1. SiO2 film on Si3N4, N dangling bond (backed by two Si) (charge +1; spin moment 2 μB; 4.5 Å into the amorphous Si3N4 from the interface; nearest its centre are N at 0.0 Å, Si at 1.7 Å and Si at 1.7 Å) in a stack: PBEsol on HSE06 geometries (remark: atoms' shifts narrowly missed their lab check; one small model of the interface; its carriers may lie in a trap of the stack's own; this charge may be bound only by the small cell) initial-state N 1s binding-energy shift caused by the defect (one atom 0.0 Å from the defect's centre) 0.43 eV, initial-state Si 2p binding-energy shift caused by the defect (one atom 1.7 Å from the defect's centre, the lower in value of 2 sorts there) 0.07 eV, initial-state Si 2p binding-energy shift caused by the defect (one atom 1.7 Å from the defect's centre, the higher in value of 2 sorts there) 0.28 eV, initial-state N 1s binding-energy shift caused by the defect (mean over 3 atoms 2.8 Å from the defect's centre, the lower in value of 2 sorts there) 0.31 eV, initial-state N 1s binding-energy shift caused by the defect (one atom 2.8 Å from the defect's centre, the higher in value of 2 sorts there) 0.87 eV, initial-state N 1s binding-energy shift caused by the defect (one atom 2.9 Å from the defect's centre, the 3rd highest in value of 3 sorts there) 0.30 eV
2. TiN(111)/HfO2(001)/TiN(111) heterostructure with HfO2 in the monoclinic phase, O vacancy (0.9 Å outside the electrode's outer plane; nearest its centre are Hf at 1.8 Å, Ti at 1.9 Å and Ti at 2.0 Å) in a stack: PBEsol on r2SCAN geometries (remark: atoms' shifts narrowly missed their lab check; one small model of the interface) initial-state N 1s binding-energy shift caused by the defect (one atom 2.7 Å from the defect's centre) 0.01 eV, initial-state N 1s binding-energy shift caused by the defect (one atom 2.8 Å from the defect's centre) -0.02 eV, initial-state O 1s binding-energy shift caused by the defect (one atom 2.8 Å from the defect's centre) -0.02 eV, initial-state O 1s binding-energy shift caused by the defect (one atom 2.9 Å from the defect's centre) 0.09 eV, initial-state O 1s binding-energy shift caused by the defect (mean over 2 atoms 3.1 Å from the defect's centre) 0.06 eV, initial-state Ti 2p binding-energy shift caused by the defect (one atom 3.3 Å from the defect's centre) 0.01 eV